At the DFT-r2SCAN level, a neutral N interstitial in PdSbSe (space group P213) (24-atom cell) shows a mean density of states in a window of roughly ±0.4 eV centred on EF of 0.395 states/eV per atom.

According to DFT-PBE, a sodium atom occupying a scandium lattice site in MgScGe2 (space group Amm2, No. 38) (14.3% Na) has a mean density of states in a window of roughly ±0.4 eV centred on EF of 0.443 states/eV per atom.

According to WC, CoCu₅ (space group R3̄m) has a mean density of states in a window of roughly ±0.4 eV centred on EF of 0.793 states/eV per atom, a spin polarization near the Fermi level of -58.04 % and a largest local spin magnetic moment μ_spin of 1.485 μ_B.

According to DFT-PBE, a neutral Li interstitial in GaAlNAs (space group P3m1) (32-atom cell) has a mean density of states in a window of roughly ±0.4 eV centred on EF of 0.116 states/eV per atom.